Formula & Theory & Valence offset (film less substrate) [eV] & Conduction offset (film less substrate) [eV] \\
\hline
P63/m Ba4Ta2O9(0001) on P-3m1 SnS2(0001) & r2SCAN+rVV10 with HSE06 band edges & 1.05 & 4.37 \\
film of SnNb$_2$O$_6$(100) (C2/c) on ZrO$_2$(110) (Fm$\bar{3}$m) & r2SCAN+rVV10 with HSE06 band edges & 1.48 & -1.03 \\